Calculated properties

Task: estimate the RPBE on r2SCAN geometries result for Ni in an interstitial position (Niᵢ) in cubic hafnium monocarbide (space group Fm3̄m) (remark: not checked against measurements).
Answer: solution energy (against bulk Ni) 4.90 eV

Task: estimate the PBEsol on r2SCAN geometries result for Hf on Mo's site in Mo2C (space group Pbcn) (rich limits set by the pure elements or spontaneous vacancies, ignoring other compounds) (remark: not checked against measurements).
Answer: solution energy (Mo-rich, Hf from bulk Hf) -0.95 eV and solution energy (C-rich, Hf from bulk Hf) -1.26 eV